Simulation summary

[RPBE] orthorhombic CeRhAs [Pnma, orthorhombic]: spin moment per Ce atom = 0.00 μ_B